Computed values

SnPbZrTiO<sub>6</sub> [Pmm2, no. 25] was studied in HSE03 (remark: doubtful: it includes the strain energy of another functional's geometry), where its mixing enthalpy with respect to P4mm Pb<sub>2</sub>ZrTiO<sub>6</sub> and P4mm Sn<sub>2</sub>ZrTiO<sub>6</sub> equals -0.998 meV atom⁻¹.